Calculated properties

## V_O+2H near the interface of a-SiO₂ on a-InGaZnO₄ (model 2), in the amorphous InGaZnO₄, 6.6 Å away from interface 1
hybrid DFT (HSE06) results
remark: one site in one model; a nearby site is lower; a lower state of another sort isn't counted; a lower structure may be missing; the passivant doesn't stay bonded at the defect; includes a wider rearrangement of the stack; an unsure charge correction; not checked against measurements
reaction energy of passivation with H₂ as the atomic reservoir, E_F at midgap of amorphous InGaZnO₄ (negative if exothermic): -6.82 eV